Computed values

We ran DFT (LDA) on the (10-10) surface of ScAgGe (P-62m) (13.8 Å film) and found that its work function is 4.02 eV.
When a (010) film of Hf4O (about 14 Å thick, with Sn for the outermost Hf) is calculated with HSE12s, the work function is 4.50 eV.
When a (001) film of Ni3Rh2 (about 13 Å thick ({110} on the underlying cubic axes), with Cu for the outermost Ni) is calculated with hybrid DFT (HSE06) (remark: doubtful), the work function is 4.68 eV.
We ran DFT (PBEsol) on a P-on-Se substitution (P_{Se}) in a sheet of BSe2Ta2 (1 in 14) (remark: doubtful) and found that its work function is 5.09 eV.